Computed values

trigonal ZrHf3S7Te (P3m1), bismuth-for-zirconium substitution (BiZr), 1/4 substitution by HSE06+D3(BJ) -> near-Fermi-level density of states (DOS, window half-width ≈ 0.4 eV) 0.084 states/eV per atom